Computed values

An O atom (bonded to C; O-C 1.14 Å; one of 3 alike) of intact adsorbed Mo(CO)6 on bare Pt(111) (coverage 0.94 per nm²) was studied in r2SCAN ΔSCF on r2SCAN+rVV10 geometries (remark: not checked against measurements; at best metastable, as a reacted form is lower; a charge-transfer final state, so the main line may lie higher), where its O 1s XPS chemical shift (work function of the adsorbate-free surface added) from O bound to C in gas-phase molybdenum hexacarbonyl equals -1.65 eV and its final-state (screening) part of the O 1s shift (relative to O bonded to C in gaseous hexacarbonylmolybdenum, after adding the adsorbate-free surface's work function) equals -2.18 eV.

Within transition-state theory on rev-vdW-DF2//r2SCAN+rVV10, the reaction O-H* + InMe3 → O-InMe2* + CH4 (first ligand exchange) on hydroxylated hexagonal La2O3(0001) at a coverage of 10.0 OH per nm² (1.20 nm² slab cell) (remark: r2SCAN+rVV10 missed its lab check on barriers) is found to have a common logarithm of the barrier-crossing frequency per free site, in s⁻¹, from the gas at 1 Torr and 200 °C of 4.5, a common logarithm of the barrier-crossing frequency per free site, in s⁻¹, from the gas at 1 Torr and 300 °C of 3.5, a common logarithm of the barrier-crossing frequency per free site, in s⁻¹, from the gas at 1 Torr and 400 °C of 2.8, a log₁₀ of the first-order rate constant for reaction from the adsorbed state, in s⁻¹, at 100 °C of 2.9, a log₁₀ of the first-order rate constant for reaction from the adsorbed state, in s⁻¹, at 200 °C of 4.8 and a log₁₀ of the first-order rate constant for reaction from the adsorbed state, in s⁻¹, at 300 °C of 6.1.

An O atom (bonded to 2 In and 2 Zn; 3.41 Å from the defect) at an O vacancy (charge 0; the missing O was bonded to 2 Ga and 1 Zn; nearest metals Zn at 1.6 Å, Ga at 1.7 Å, Ga at 2.3 Å, Ga at 2.8 Å and Zn at 3.7 Å) in amorphous In-Ga-Zn-O (In:Ga:Zn = 1:2:1) was studied in DFT-r2SCAN (remark: not checked against measurements; a learned potential made the glass; with the core hole its sign may differ), where its O 1s binding energy shift in the initial-state approximation, relative to the O mean in the pristine film equals -0.54 eV and its initial-state ΔBE(O 1s) vs. the same atom without the defect equals -0.14 eV.

Within HSE06 on r2SCAN geometries, an In atom (bonded to 6 O at 2.05 to 2.51 Å) in amorphous In-Ga mixed oxide with a molar In-to-Ga ratio of 1:2 (pristine structure from quench run 3) (remark: such values missed their lab check, which had only other elements; a learned potential made the glass) is found to have a quadrupole coupling constant C_Q of ¹¹⁵In of 358 MHz.

Within harmonic transition-state theory on r2SCAN+rVV10//rev-vdW-DF2, the reaction CH3OH* → CH3* + OH* on Al/Ru-terminated RuAl(110) (remark: the same calculation in rev-vdW-DF2 missed its lab check on barriers; the path may rise further; only an estimate, as no saddle converged; the slab's lower magnetic state isn't used) is found to have a lg(k_fwd/s⁻¹) at 200 °C of 4.9, a lg(k_fwd/s⁻¹) at 300 °C of 6.0, a lg(k_fwd/s⁻¹) at 400 °C of 6.8, a log10 of the backward rate constant in site⁻¹ s⁻¹ at 300 °C and unit coverages of -4.6 and a log10 of the reactive sticking probability at 300 °C of -3.3.

A Zn atom (bonded to 5 O; 2.56 Å from the defect) at interstitial H (charge -1; as H on metal; nearest metals Zn at 1.7 Å, Zn at 1.7 Å, Zn at 2.6 Å, Zn at 2.7 Å and Zn at 3.0 Å) in amorphous In-Ga-Zn-O (In:Ga:Zn = 2:1:3) was studied in DFT-r2SCAN (remark: not checked against measurements; a learned potential made the glass; usually not the lowest form at this charge; includes a lasting rearrangement of the glass; without the cell's charged background, about 0.2 eV higher per unit of positive charge; with the core hole its sign may differ), where its Zn 1s binding energy shift in the initial-state approximation, relative to the Zn mean in the pristine film equals -0.26 eV and its initial-state ΔBE(Zn 1s) vs. the same atom without the defect equals -0.05 eV.

Within DFT-r2SCAN, O at the Σ19 (116)[1-10] symmetric tilt grain boundary in bcc W (1.62 solute atoms per nm²) (remark: this method missed its lab check) is found to have a minimum segregation energy over all sites, relative to the most stable bulk W site (negative if bound) of -3.62 eV.

An O atom (bonded to 3 Ga; 3.73 Å from the defect) at an O vacancy with one H 3.2 Å away (charge -1; as H on metal; the missing O was bonded to 3 Ga; the metals nearest to the vacant site are Ga at 1.6 Å, In at 1.8 Å, Ga at 2.1 Å, Ga at 3.1 Å and Ga at 3.4 Å) in amorphous In-Ga mixed oxide with a molar In-to-Ga ratio of 1:5 was studied in DFT-r2SCAN (remark: such values missed their lab check; a learned potential made the glass; metals trap two of the electrons, and in HSE06 such forms are almost never as stable as charge +1), where its ¹⁷O quadrupolar coupling constant C_Q equals 6.59 MHz and its quadrupolar asymmetry parameter ηQ equals 0.21.